DFT results

crystal, symmetry, system, method, remark, result
In2AlNAs2, P3m1, "(11-20) surface, 5.9 Å film", r2SCAN, -, electron affinity χ 4.47 eV
ZrSSe, Pmn21, "sheet, 3 layers", PET-OMat-S+D3(BJ) (machine-learned potential), -, cleaving energy 0.42 J/m^2
MgRhCo2C, Pmmm, "Al-for-Mg substitution, 1 out of 6", HSE06, doubtful: it includes the strain energy of another functional's geometry, substitutional energy -0.50 eV
Cr3Al, Pm-3n, -, HSE06, -, "near-Fermi-level density of states (DOS, window half-width ≈ 0.4 eV) 0.504 states/eV per atom"